compound & space group & system & functional & remark & hole mass (harmonic mean over directions) [m_e] \\
\hline
Al4Au3AgO8 & #44 & - & HLE17 & doubtful & 0.812 \\
Zn2HgMg2Se5 & #119 & - & r²SCAN+D4 & - & 0.419 \\
IrAsTe & #29 & -1.5% uniaxial strain along [010] & mBJ & doubtful & 0.351 \\
C5FeSe5 & #15 & - & rVV10 & - & 1.118 \\